{"compound": "orthorhombic ordered Hf0.5Ti0.5Rh3In2", "space_group": "Amm2", "method": "PBEsol", "density of states within about 0.4 eV of the Fermi energy [states/eV per atom]": 0.478, "excess enthalpy over a mechanical mixture of Cmmm TiRh3In2 and Cmmm HfRh3In2 [meV atom⁻¹]": 4.169}